| compound | symmetry | method | VBM-referenced center of mass of the occupied Se 4p partial DOS [eV] |
|---|---|---|---|
| AuGdSe$_{3}$Sr | Cmcm, orthorhombic | r2SCAN+rVV10 | -2.65 |